{"compound": "potassium sodium barium phosphide (KNa₃BaP₂)", "space_group": "#160", "method": "r2SCAN+rVV10", "calculated EP at the smallest direct gap [eV]": 5.91}